According to PBEsol, manganese titanium hafnium oxide (MnTi2HfO6) (R3) (remark: doubtful) has a formation enthalpy of -2.72 eV atom⁻¹.